DFT results

Compound; Space group; Method; Calculated least direct gap by G0W0 with spin-orbit coupling [eV]; Calculated excess of the least direct gap over the band gap by G0W0 with spin-orbit coupling [eV]
As6Sn2Sr5; Pbam, #55; G0W0 from r2SCAN (with r2SCAN's spin-orbit coupling added); 0.90; 0.02